Calculated properties

reaction H2* → 2 H* on Si-terminated Mo3Si(110) precovered with 17.7 H per nm², 1.35 nm² of surface per periodic cell by rev-vdW-DF2 (remark: not checked against measurements; an adsorbed state may be short-lived; the layer rearranges into a higher form than its reference, and a lower one may exist; the search may have missed a lower arrangement of the layer) -> energy change of the surface reaction, each species adsorbed on its own 0.20 eV
c-Si, Se(Si)-Pt(Si) associate, N↑ − N↓ equivalent to 1 μB at q = +1 and 2 μB at q = 0 by HSE06 (remark: the spin is unsure) -> (0/+1) charge transition level above the VBM 0.71 eV, (0/+1) charge transition level below the CBM 0.43 eV
gaseous SiH3(OAc), name: (acetato)silane by G0W0@ωB97X-D3(BJ)//ωB97X-D3(BJ) (remark: not checked against measurements) -> EB of occupied level 12 (numbered from the HOMO, degenerate levels grouped) 20.5 eV, EB of occupied level 13 (numbered from the HOMO, degenerate levels grouped) 24.7 eV, EB of occupied level 14 (numbered from the HOMO, degenerate levels grouped) 31.3 eV, EB of occupied level 15 (numbered from the HOMO, degenerate levels grouped) 33.8 eV
the reaction Al(Me-amd)(CH3)2* → Al(Me-amd)(CH3)* + CH3* on Al-terminated Ni2Al3(10-11), Me-amd: N,N'-dimethylacetamidinate by harmonic transition-state theory on r2SCAN+rVV10//rev-vdW-DF2 (remark: the same calculation in rev-vdW-DF2 missed its lab check on barriers) -> base-10 logarithm of the forward reaction rate constant in s⁻¹ at 200 °C 7.3, base-10 logarithm of the forward reaction rate constant in s⁻¹ at 300 °C 8.2, base-10 logarithm of the forward reaction rate constant in s⁻¹ at 400 °C 8.9, log10 of the reverse rate constant in s⁻¹ at 300 °C, per site at unit coverages 1.3, log10 γ at 300 °C, γ = reaction probability per gas-surface collision 0.0
the reactant complex of the gas-phase insertion AlH(CH3)2 + SiHCl → AlH(SiHClCH3)(CH3), singlet by ωB97X-D3(BJ) -> distance between the Al and C atoms whose bond is broken in the reaction 1.94 Å, Mayer bond order of the reaction's scissile Al–C bond 1.11, Al-Si internuclear distance for the bond formed in going from reactants to products 2.83 Å, Mayer bond index of the Al-Si bond that the reaction creates 0.24, Si-C internuclear distance for the bond formed in going from reactants to products 3.97 Å, Mayer bond index of the Si-C bond that the reaction creates 0.00
amorphous oxide of In and Ga in the atomic ratio 3:1, In atom (bonded to 6 O at 2.11 to 2.29 Å) (the lower in coupling of 2 such), pristine structure from quench run 5 by LAK on r2SCAN geometries (remark: such values missed their lab check, which had only other elements; a learned potential made the glass) -> quadrupole coupling constant C_Q of ¹¹⁵In 114 MHz
Si2Ti (space group Fddd), free-standing (010) slab, 0.62 nm thick,, a < b < c, 9 atomic layers thick, both surfaces Si-terminated and cut 0.72 Å above the next Ti layer, ordered N adlayer of 4.9 atoms/nm² on the top surface, transport along [10-1] at 300 K by RPBE on rescaled r2SCAN geometries (remark: not checked against measurements; partly reconstructed from the ideal cut) -> ballistic electrical conductance per unit transverse length 2.69 G₀/nm, ballistic conductance per unit cross-sectional area 0.334 ×10¹⁵ S/m², ballistic conductance per unit area relative to bulk 0.580, (σ/τ)/(σ/τ)_bulk at equal constant τ 0.225, ballistic conductance normalised by that of the bare film for the same transport direction 0.738
N2H4(ads) → 2 NH2(ads) on Mo(321) with 10.8 preadsorbed F atoms per nm², 1.11 nm² of surface per periodic cell by harmonic transition-state theory on r2SCAN+rVV10//rev-vdW-DF2 (remark: the same calculation in rev-vdW-DF2 missed its lab check on clean surfaces' barriers; the layer rearranges into a higher form than its reference, and a lower one may exist) -> base-10 logarithm of the forward reaction rate constant in s⁻¹ at 200 °C 4.5, base-10 logarithm of the forward reaction rate constant in s⁻¹ at 300 °C 6.1, base-10 logarithm of the forward reaction rate constant in s⁻¹ at 400 °C 7.2
Si2V (space group P6222), B(i), lowest-energy site, B coordinated by 4 Si and 4 V by r²SCAN -> shortest B-Si interatomic distance 1.95 Å, shortest B-V interatomic distance 2.46 Å, d(B–nearest ideal Si site) 1.66 Å
bare Co(0001), Cl atom (bonded to Hf, and to 3 Co of the surface; one of 2 alike) of intact adsorbed HfCp2Cl2, coverage 1.19 per nm² by r2SCAN+rVV10 -> chlorine–hafnium bond length 2.65 Å, minimum Cl–Co bond distance to the substrate 2.40 Å, maximum Cl–Co bond distance to the substrate 2.56 Å, height relative to the topmost heavy atom of the surface before adsorption 2.1 Å
Al2O3 on As-terminated In0.5Ga0.5As(001), O atom (bonded to 3 Al at 1.76 to 1.87 Å; 3.2 Å from the defect's centre; 5.0 Å into the amorphous Al2O3 from the interface) at an O vacancy (charge 0; 2.8 Å into the amorphous Al2O3 from the interface) in a stack by PBEsol ΔSCF on HSE06 geometries (remark: atoms' shifts narrowly missed their lab check; one small model of the interface; the alloy is an ordered stand-in; not converged with the cell's size) -> XPS binding-energy shift of O 1s from the same atom's defect-free value -0.63 eV, O 1s binding-energy shift excluding final-state screening, vs. the same atom with no defect -0.49 eV
amorphous In-Ga-Zn-O (In:Ga:Zn = 3:2:1), O atom (bonded to 2 In, 1 Ga and 1 Zn at 1.88 to 2.24 Å), pristine structure from quench run 3 by LAK on r2SCAN geometries (remark: such values missed their lab check; a learned potential made the glass) -> ¹⁷O QCC (C_Q) -2.45 MHz
alpha-cristobalite SiO2 (101) surface carrying 4.9 × 10¹⁴ single silanols/cm², band of the antisymmetric Si-O stretch of O bonded to two Si and Y (one mode per cell) at the reacting site after the step Y-O-H* + HfCl4 → Y-O-HfCl3* + HCl (earlier: YCp3 binds at O-H and loses Cp as CpH, then H2O replaces the grafted group's Cp with OH, releasing CpH (twice)), cell covering 1.6 square nanometres by PBEsol (remark: not checked against measurements; another conformer than in r2SCAN+rVV10; one OH had gained or lost an atom beforehand, which the equation doesn't show; the product may have lower forms) -> infrared intensity I⊥ (per cell, field perpendicular to the surface plane) 0.1 km/mol
Ag at an Al site of the [001] Σ5 (310) symmetric tilt grain boundary in θ-CuAl2, replacing Al at the most compressed boundary site, coverage of one solute atom per 0.91 nm² by r²SCAN (remark: not checked against measurements) -> solute segregation energy, referenced to a substitutional site in bulk CuAl2 (negative values favour segregation) 0.04 eV
Ge (space group Fd-3m), ordered alloy with P on 1 of 16 Ge sites, neutral Ge15P cell of symmetry R3m by PBEsol -> average cell edge a reduced to the host unit cell 5.673 Å
HfO4Zr (space group Pc), H(i)-V(O) associate, O site, CN = 2 Hf + 2 Zr, ⟨d⟩ = 2.19 Å, M = 1 μB (q = 0) and 0 μB (q = -1), metastable geometry for q = 0 by DD-r2SCAN + one-dimensional multiphonon theory with HSE06 coupling (remark: one charge is never the lowest (negative U); one vibration describes it poorly; from an extrapolated curve; near or past the s-wave limit, so it only shows fast capture; such values missed their lab check badly, and real capture can be far faster) -> direct NMP electron capture cross section, 300 K, charge state 0 6.4e-14 cm²